Calculated properties

Ni₄O₈Sr (space group #166) / r²SCAN+U / relative volume change on filling with lithium: -6.1 % / average Li insertion potential vs. Li metal: 3.14 V / energy above competing phases after full Li insertion: 84 meV per atom / lithium atoms accommodated per host formula unit: 2 / average binding energy per Li atom in the voids: 3.14 eV